DFT results

Crystal, Symmetry, Case, Theory, Sn–Mo nearest-neighbour bond length for charge +1 [Å], "Distance of the Sn atom from the lattice site, charge +1 [Å]", Sn–Mo nearest-neighbour bond length for charge 0 [Å], "Distance of the Sn atom from the lattice site, charge 0 [Å]", Sn–Mo nearest-neighbour bond length for charge -1 [Å], "Distance of the Sn atom from the lattice site, charge -1 [Å]"
2H-MoS2, P63/mmc, Sn on S's site, DD-RSH-CAM, 3.00, 0.77, 2.94, 0.66, 2.84, 0.55